First-principles data

Calculations on Rb₂CaNiF₆ (space group Fm3̄m, #225) with r²SCAN+U yield a magnetization M of 0.00 μB per atom. With DFT-r2SCAN, we obtain for Ba₄Sr₂Ca₅ (space group Pbam, #55) a magnetization M of 0.00 μB per atom. With DFT-r2SCAN, we obtain for BaCrSe₂F (space group P2₁/m, #11) a magnetization M of 0.60 μB per atom. With DFT-r2SCAN, we obtain for VNi₅Pt₆ (space group Cmmm, #65) a magnetization M of 0.37 μB per atom. Calculations on Ni4FeS4 (space group I-42m) with DFT-r2SCAN yield a magnetization M of 0.01 μB per atom. Calculations on Pu2Br2Cl3 (space group C2/m) with r²SCAN+U yield a magnetization M of 1.57 μB per atom. With r²SCAN+U, we obtain for VAs₂O₇ (space group P2₁, #4) a magnetization M of 0.00 μB per atom. Calculations on EuInCl₃ (space group Cmcm, #63) with r²SCAN+rVV10 yield a magnetization M of 1.40 μB per atom.